Calculated properties

[r2SCAN] SrPdTl2 (Cmcm, No. 63), r2SCAN structure, axes a < c < b: product ρλ of resistivity and mean free path (constant mean free path, along a) = 13.3 ×10⁻¹⁶ Ω m², product ρλ of resistivity and mean free path (constant mean free path, along b) = 19.1 ×10⁻¹⁶ Ω m², product ρλ of resistivity and mean free path (constant mean free path, along c) = 16.4 ×10⁻¹⁶ Ω m², product ρλ of resistivity and mean free path (constant mean free path, from the conductivity's mean over directions) = 15.9 ×10⁻¹⁶ Ω m²
[r2SCAN] La2Pd2Pb (P4/mbm, No. 127), r2SCAN structure: product ρλ of resistivity and mean free path (constant mean free path, along a) = 21.6 ×10⁻¹⁶ Ω m², product ρλ of resistivity and mean free path (constant mean free path, along c) = 17.5 ×10⁻¹⁶ Ω m², product ρλ of resistivity and mean free path (constant mean free path, from the conductivity's mean over directions) = 20.0 ×10⁻¹⁶ Ω m²
[PBEsol] NbRh3 (P63/mmc, No. 194) (remark: not checked against measurements): product ρλ of resistivity and mean free path (constant mean free path, along a) = 9.87 ×10⁻¹⁶ Ω m², product ρλ of resistivity and mean free path (constant mean free path, along c) = 7.99 ×10⁻¹⁶ Ω m², product ρλ of resistivity and mean free path (constant mean free path, averaged over directions) = 9.15 ×10⁻¹⁶ Ω m²
[RPBE] half-Heusler MgAuSn (remark: not checked against measurements): product ρλ of resistivity and mean free path (constant mean free path) = 12.9 ×10⁻¹⁶ Ω m²